Cd1 Mg1 Pd1 (space group P6<sub>3</sub>/mmc, hexagonal) by r²SCAN => E<sub>form</sub> -0.46 eV/atom
wurtzite GaP (space group P63mc) by r²SCAN+rVV10 => E<sub>form</sub> -0.50 eV/atom; vs lab value: GaP (F-43m): formation enthalpy -24 kcal/mol (298 K)
Cu1 S8 Zr4 (space group P3m1, trigonal) by r²SCAN => E<sub>form</sub> -1.64 eV/atom
Ni2 Se2 Ta1 (space group Pnma, orthorhombic) by r²SCAN+rVV10 => E<sub>form</sub> -0.57 eV/atom